Within PBEsol, Al$_3$P$_2$As (Imm2) (1 GPa) is found to have a V/N of 21.0 Å3/atom.
NbLaBa$_2$O$_6$ (I4/m) (-1.6% strain applied along the [100] axis) was studied in HSE06 (remark: without LO-TO splitting), where its maximum zone-center phonon frequency (no LO-TO splitting) equals 786 1/cm.